[anisotropic Eliashberg theory in r2SCAN] ZrRu3B in Pm-3m, cubic: superconducting temperature by anisotropic Eliashberg theory in r2SCAN, with any correction for spin-orbit coupling = 0.0 K
[anisotropic Eliashberg theory in r2SCAN] ErNi6Si4 in P-6m2, hexagonal: superconducting temperature by anisotropic Eliashberg theory in r2SCAN, with any correction for spin-orbit coupling = 0.0 K
[anisotropic Eliashberg theory in r2SCAN] TiCu5 in F-43m, cubic: superconducting temperature by anisotropic Eliashberg theory in r2SCAN, with any correction for spin-orbit coupling = 7.7 K
[anisotropic Eliashberg theory in r2SCAN] SrPdIn4 in Cmcm, orthorhombic: superconducting temperature by anisotropic Eliashberg theory in r2SCAN, with any correction for spin-orbit coupling = 0.3 K
[anisotropic Eliashberg theory in r2SCAN] Zr3Ru in P4/mmm: superconducting temperature by anisotropic Eliashberg theory in r2SCAN, with any correction for spin-orbit coupling = 3.0 K
[anisotropic Eliashberg theory in r2SCAN] NbPd7 in I4/mmm, tetragonal: superconducting temperature by anisotropic Eliashberg theory in r2SCAN, with any correction for spin-orbit coupling = 0.0 K
[anisotropic Eliashberg theory in r2SCAN] ZrNi4P2 in P4_2/mnm, tetragonal: superconducting temperature by anisotropic Eliashberg theory in r2SCAN, with any correction for spin-orbit coupling = 0.9 K
[anisotropic Eliashberg theory in r2SCAN] 413 MAX phase AlTi4N3: superconducting temperature by anisotropic Eliashberg theory in r2SCAN, with any correction for spin-orbit coupling = 0.0 K